Calculated properties

At the ωB97M(2)//PBE0-D3(BJ) level, the gas-phase reaction Si(NEtMe)4 + HF → SiF(NEtMe)3 + HNEtMe (remark: not checked against measurements; the barrier from the reactants' complex may be much higher) shows an activation enthalpy at 298 K (one step, from separated reactants) of 32.7 kJ/mol.
At the r2SCAN+rVV10 level, bis(cyclopentadienyl)dimethylhafnium adsorbed on a full inhibitor layer of bis(dimethylamino)dimethylsilane (bound by SiMe2(NMe2)2 + H* → SiC4H12N* + C2H7N; 2.1 per nm²) on amorphous SiO2 with 4.1 OH per nm² (1.45 nm² cell) (remark: not checked against measurements; one patch of a glass that a learned potential made; the slab has a lower form) shows a molecular adsorption energy (negative if bound) of -0.84 eV.
According to HSE06-D3//r2SCAN+rVV10, H adatom on clean m-HfO<sub>2</sub>(-111) (0.76 adsorbates per nm²) (remark: not checked against measurements) has an adsorption energy (negative if bound) of -1.22 eV and an adsorption energy (against half a free H2 molecule) of 1.05 eV.
According to r2SCAN+rVV10, one Nb atom on free-standing monolayer h-BN with a six-atom hole (one ring) (remark: not checked against measurements; the atom falls into the opening, which then holds it; leaving the opening costs more) has a barrier to pass through the sheet from where it lands of 0.00 eV.
At the r2SCAN-D4//ωB97X-D3(BJ) level, the gas-phase dissociative ionization e⁻ + TiF2(NMe2) → TiF(NMe2) + F⁺ + 2 e⁻ (remark: not checked against measurements) shows a thermochemical threshold energy at 0 K of 24.14 eV.
At the ωB97M-V//ωB97X-D3(BJ) level, gas-phase dissociative attachment (e + GaCl(OH)<sub>2</sub> → OH⁻ + GaCl(OH)) (remark: not checked against measurements) shows a thermochemical threshold energy at 0 K of 2.53 eV.
At the LAK on r2SCAN geometries level, an O atom (bonded to 3 In; 3.96 Å from the defect) at interstitial H (charge +1; as a hydroxyl; nearest metals In at 2.6 Å, In at 2.7 Å, Ga at 2.9 Å, In at 3.0 Å and Ga at 3.1 Å) in amorphous In-Ga-Zn oxide (In:Ga:Zn = 3:1:2) (remark: such values missed their lab check; a learned potential made the glass) shows a quadrupole coupling C_Q of ¹⁷O of 4.78 MHz.
According to r2SCAN+rVV10, a surface Ge atom (bonded to 3 Ge, and to Zn of the adsorbate; 0.4 Å below the adsorbate-free surface's top heavy atom) beside reacted ZnEt2 (split into C2H5Zn (on Ge) and C2H5 (on Ge)) on bare Ge(100) p(2×2) surface with tilted dimers (adsorbate coverage of 0.78 per nm²) (remark: other products may be lower) has a shortest bond length Ge-Ge of 2.47 Å, a longest bond length Ge-Ge of 2.50 Å and a bond length Ge-Zn (to the adsorbate) of 2.36 Å.
According to r2SCAN+rVV10, a surface Zr atom (bonded to H and 6 O; 0.8 Å below the adsorbate-free surface's top heavy atom) beside reacted SiH4 (split into SiH3 (on O) and H (on Zr)) on bare, unpassivated (-111) surface of the monoclinic polymorph of ZrO<sub>2</sub> (adsorbate coverage of 0.75 per nm²) (remark: other products may be lower) has a bond length Zr-H of 1.89 Å, a shortest bond length Zr-O of 2.09 Å and a longest bond length Zr-O of 2.35 Å.
At the r2SCAN+rVV10 level, Lu-doped tetragonal (P42/nmc) ZrO<sub>2</sub> with Lu on 6.25% of cation sites and compensating vacancies on 1.56% of O sites (in-plane lattice fixed to the polar phase's (111) plane at -2% biaxial strain, most stable orientation of this phase, one Zr<sub>30</sub>Lu<sub>2</sub>O<sub>63</sub> special quasirandom structure) shows an effective coordination number of Lu of 7.6, a mean bond length of Lu of 2.277 Å, an effective coordination number of Zr of 6.7, a mean bond length of Zr of 2.150 Å, an effective coordination number of O of 3.4 and a mean bond length of O of 2.157 Å.
According to PBEsol + Boltzmann transport, fcc Cu(110) dosed at random with N to 7.4 atoms/nm² and then annealed (averaged over 2 configurations, surface cell area 108 Å²) (remark: the same calculation in r2SCAN missed its lab check) has a diffuseness 1 - p of electron scattering (share of drift momentum lost, 0 if specular) of 0.851, an added resistivity times thickness per surface of a thick film (averaged over current directions) of 11.15 μΩ cm nm, an added resistivity times thickness per surface of a thick film (current along [1-10]) of 11.79 μΩ cm nm and an added resistivity times thickness per surface of a thick film (current along [001]) of 10.51 μΩ cm nm.
At the detailed balance with unit sticking on rev-vdW-DF2 level, adsorbed cyclo[CH<sub>2</sub>CH<sub>2</sub>CH<sub>2</sub>CH<sub>2</sub>CH<sub>2</sub>CH<sub>2</sub>] on the Al-terminated RuAl(100) surface (remark: this method missed its lab check on binding energies) shows a log10 of the desorption rate constant in s⁻¹ (200 °C) of 10.8, a log10 of the desorption rate constant in s⁻¹ (300 °C) of 11.5 and a log10 of the desorption rate constant in s⁻¹ (400 °C) of 11.9.
At the HSE06 + Boltzmann transport with a constant relaxation time level, CaPd<sub>5</sub> (space group P6/mmm) (relaxed using the r2SCAN functional) (remark: the same calculation in r2SCAN missed its lab check on Hall coefficients for a constant mean free path; the mean Hall coefficient's sign depends on the scattering that is assumed) shows an ordinary weak-field Hall coefficient at 295 K (negative if electron-like) (field along a) of -1.66 ×10⁻¹⁰ m³/C, an ordinary weak-field Hall coefficient at 295 K (negative if electron-like) (field along c) of 0.236 ×10⁻¹⁰ m³/C and an ordinary weak-field Hall coefficient at 295 K (negative if electron-like) (averaged over directions) of -1.03 ×10⁻¹⁰ m³/C.
At the rev-vdW-DF2//r2SCAN+rVV10 level, the reaction Zr* + 4 F* + 2 Hacac(g) → Zr vacancy + ZrF2(acac)2(g) + 2 HF(g) at a top Zr atom (originally bonded to 6 F) on non-crystalline ZrF<sub>4</sub> (1.39 nm² supercell) (remark: r2SCAN+rVV10 missed its lab check on which materials etch; one site of one small amorphous model) shows an overall reaction energy per atom removed of 2.15 eV.
At the r2SCAN-D4//ωB97X-D3(BJ) level, the ligand redistribution HfCl<sub>4</sub>(g) + SiH<sub>2</sub>Cl<sub>2</sub>(g) → HfHCl<sub>3</sub>(g) + SiHCl<sub>3</sub>(g) (remark: not checked against measurements; a lower saddle may exist) shows a transition-state enthalpy at 298 K (relative to the separated reactants, singlet path, step 2 of 2) of 116.1 kJ/mol.
At the HSE06 (relaxed in HSE06) level, an interstitial O2 molecule in amorphous In-Ga oxide (In:Ga = 2:1) (at a site beside a void where it rests at charge 0 as a triplet O2 molecule, with O bonded to In at 2.60 Å, and O bonded to In at 2.54 Å, Fermi level at the conduction band minimum, against O2 gas) (remark: a learned potential made the glass; not checked against measurements, and a related check on crystals missed; without dispersion; one site in one model; includes a lasting rearrangement of the glass) shows a formation energy (charge 0) of 0.78 eV, a formation energy (charge -1) of -0.01 eV and a formation energy (charge -2) of -0.94 eV.
According to r2SCAN+rVV10, Mg/Ti co-substituted wurtzite AlN with cation-site fractions of 8.33% Mg and 8.33% Ti ((0001) film biaxially strained by 0%, one Al<sub>40</sub>Mg<sub>4</sub>Ti<sub>4</sub>N<sub>48</sub> SQS, P reversal in 48 f.u., lowest path found, path unconstrained) has a volume per cation site (at the transition state) of 21.67 Å³, a c/a ratio (at the transition state) of 1.606 and a calculated band gap (at the transition state) of 2.28 eV.
According to r2SCAN, an adatom of aluminum on the Al-terminated (210) facet of RhAl in the CsCl structure (non-reconstructed surface, lowest-γ termination) (remark: not checked against measurements; uses lower magnetic states in which it wasn't relaxed) has a Vineyard attempt frequency (along [001]) of 4.1 THz and a magnitude of the saddle's imaginary frequency (along [001]) of 2.4 THz.
According to transition-state theory with Eckart tunneling on r2SCAN-D4//ωB97X-D3(BJ), the gas-phase reaction Ru(EtCp)(dmpd) + C6H5OH → Ru(OC6H5)(EtCp) + Hdmpd (second reactant: a molecular model of a phenolic hydroxyl; surface modeled: an oxidised carbon mask, or a resist; Hdmpd: 2,4-dimethyl-1,3-pentadiene, dmpd: 2,4-dimethylpentadienyl) (remark: not checked against measurements; part of the path wasn't followed, so the barrier may be higher) has a log10 of the rate constant in cm³ molecule⁻¹ s⁻¹ (100 °C, high-pressure limit) of -26.5, a log10 of the rate constant in cm³ molecule⁻¹ s⁻¹ (200 °C, high-pressure limit) of -22.6, a log10 of the rate constant in cm³ molecule⁻¹ s⁻¹ (300 °C, high-pressure limit) of -20.5 and a log10 of the rate constant in cm³ molecule⁻¹ s⁻¹ (400 °C, high-pressure limit) of -19.7.
According to rev-vdW-DF2 on r2SCAN+rVV10 geometries, one triplet O2 molecule in methyl-terminated OSG (SiCOH) with Me/Si = 1.0 (Si<sub>22</sub>C<sub>22</sub>O<sub>33</sub>H<sub>66</sub> cell) (lowest-energy solute site in one amorphous cell, centred 2.17 Å from the nearest atom of the solute-free host, minimum solute–host separation r(O–H) = 2.57 Å) (remark: not checked against measurements; the glass is a bond-switching model; the search can miss sites where the gas takes an electron or reacts) has a solution energy (from the free gas, negative if bound) of -0.18 eV.
According to harmonic transition-state theory on optB88-vdW//rev-vdW-DF2, the fragmentation of an adsorbed star-shaped C4 cluster into adsorbed CCC and a carbon adatom on molybdenum (110) (star-C4: three bare carbon atoms around a fourth) (remark: the same calculation in rev-vdW-DF2 missed its lab check on barriers) has a log10 of the forward rate constant in s⁻¹ (200 °C) of 10.3, a log10 of the forward rate constant in s⁻¹ (300 °C) of 10.9, a log10 of the forward rate constant in s⁻¹ (400 °C) of 11.2 and a log10 of the backward rate constant in s⁻¹ (300 °C, per site at unit coverages) of -3.0.
According to r2SCAN-D4/SMD//B3LYP-D4, the aqueous cleavage of the Si-O bond of SiF3-OSO2OH (a cluster model of SiO2 in sulfuric acid) by HF2⁻ (extra explicit waters: 3, etchant: 1 M, mechanism: associative, path: alternative to the lowest found) (remark: this method missed its lab check; rough, as a constrained structure stands in for a saddle) has a Gibbs energy barrier at 25 °C (largest rise from the reactants or any minimum reached first) of 20.1 kJ/mol.
According to HSE06 on r2SCAN geometries, an In atom (neighbours O at 2.12, 2.20, 2.22, 2.25, 2.28 and 2.33 Å; nearest metal Zn at 3.15 Å; 4.9 Å from the defect) at an O vacancy (charge +1; the missing O was bonded to 2 In and 2 Ga; nearest metals In at 2.0 Å, In at 2.4 Å, Ga at 2.4 Å, Ga at 2.7 Å and Zn at 3.1 Å) in a-In–Ga–Zn–O with cation ratio In:Ga:Zn = 2:3:1 (remark: a learned potential made the glass; it may ionize in a larger cell; this form is never the stable one in HSE06) has a net s spin on the atom (in its PAW sphere) of 0.005 electrons, a net p spin on the atom (in its PAW sphere) of 0.001 electrons and a net d spin on the atom (in its PAW sphere) of 0.000 electrons.
According to PBEsol, Mg/Hf co-substituted wurtzite GaN with cation-site fractions of 8.33% Mg and 8.33% Hf ((0001) film, equibiaxial strain 0%, one SQS realization, cell contents Ga<sub>40</sub>Mg<sub>4</sub>Hf<sub>4</sub>N<sub>48</sub>) (remark: not checked against measurements) has a lattice constant a of 3.233 Å and a lattice constant c of 5.200 Å.
At the CCSD(T)//ωB97X-D3(BJ) level, the gas-phase dissociative ionization e⁻ + BMe2(SMe) → BMe(SMe)⁺ + CH3 + 2 e⁻ (remark: not checked against measurements) shows a thermochemical threshold energy at 0 K of 10.69 eV.
At the a mean-field microkinetic model on RPBE//rev-vdW-DF2 (worse than guessing on published processes) level, thermal ALD of Ir on Ir(111) using IrF<sub>6</sub> and Si<sub>2</sub>H<sub>6</sub> (doses: 10 Pa for 2 s then 100 Pa for 10 s, with 5 s purges) (remark: this model missed its lab check; some by-products' volatility is assumed; saturation is unsure, as dense layers rebuild the surface; no growth of Ir, with solid IrSi favoured; that may be false, as this functional puts deposition too far uphill) shows a net Ir growth per cycle (100 °C) of 0.00 atoms/nm².
According to harmonic transition-state theory on r2SCAN+rVV10//rev-vdW-DF2, decomposition of adsorbed CH<sub>3</sub>CH to adsorbed CH<sub>3</sub> and adsorbed CH on Al/Co-terminated CoAl(110) (remark: the same calculation in rev-vdW-DF2 missed its lab check on barriers; the slab's lower magnetic state isn't used) has a log10 of the forward rate constant in s⁻¹ (200 °C) of -1.2, a log10 of the forward rate constant in s⁻¹ (300 °C) of 1.2, a log10 of the forward rate constant in s⁻¹ (400 °C) of 2.9 and a log10 of the backward rate constant in s⁻¹ (300 °C, per site at unit coverages) of -1.2.
According to DD-PBE0 on r2SCAN geometries, an Mg atom dissolved interstitially in amorphous MgAl<sub>2</sub>O<sub>4</sub> (charge q = +2, average of all cells) (remark: not checked against measurements; a learned potential made the glass) has a barrier to migrate 10 Å from its lowest site of 1.92 eV.
At the LAK on r2SCAN geometries level, an In atom (with a share of the trapped electrons; neighbours O at 2.06, 2.15 and 2.17 Å; nearest metal In at 2.78 Å; 2.25 Å from the defect) at interstitial H (charge -1; as a hydroxyl; nearest metals In at 2.3 Å, In at 2.7 Å, Zn at 2.8 Å, In at 2.8 Å and Zn at 3.0 Å) in amorphous indium-zinc oxide (1:1 In:Zn) (remark: such values missed their lab check, which had only other elements; a learned potential made the glass; it may ionize in a larger cell; metals trap two of the electrons, and in HSE06 such forms are almost never as stable as charge +1; includes a lasting rearrangement of the glass) shows a quadrupole coupling C_Q of ¹¹⁵In of -373 MHz and a field-gradient asymmetry η of 0.66.
According to ωB97X-D3(BJ), gaseous GaCl3(PMe3)⁺ (doublet, cation of: trichloro(trimethylphosphine)gallium) has a Ga-Cl distance (center to ligand) of 2.115 Å, a Ga-P distance of 2.800 Å, a Cl-Ga-Cl angle of 120 degrees and a Cl-Ga-P angle of 88 degrees.
According to RPBE//rev-vdW-DF2, Ni<sub>5</sub>Al<sub>3</sub> (space group Cmmm) has a harmonic enthalpy of formation at 298 K of -0.543 eV/atom.
At the r2SCAN level, a free-standing (010) slab, 1.84 nm thick, of NiSi (nickel monosilicide) (space group Pnma) (slab of 11 atomic layers, ordered N adlayer (3.5 atoms/nm²) on the top surface, 300 K, transport along [001]) (remark: not checked against measurements) shows a ballistic conductance per width (Fermi level shifted by -0.2 eV) of 8.03 G₀/nm, a ballistic conductance per width (Fermi level shifted by -0.1 eV) of 7.64 G₀/nm, a ballistic conductance per width (Fermi level shifted by +0.1 eV) of 7.79 G₀/nm and a ballistic conductance per width (Fermi level shifted by +0.2 eV) of 8.21 G₀/nm.